The (001) surface plane of yttrium telluride (Y₂Te₃) (Fddd) (slab thickness = 12.9 Å) was studied in HSE06, where its theoretical band gap equals 1.76 eV. the ordered CdSe₀.₅Te₀.₅(010) surface (Pmn2₁) (slab thickness = 8.9 Å) was studied in HSE06@PBE, where its theoretical band gap equals 2.00 eV. Within HSE06, the ordered Sn₀.₅Ge₀.₂₅Si₀.₂₅(101̄0) surface (P3̄m1) (11.0 Å film with H-terminated surfaces) is found to have a theoretical band gap of 0.00 eV. Within LDA, cobalt aluminum silicide (CoAl₂Si₂) (C2/m) is found to have a theoretical band gap of 0.00 eV.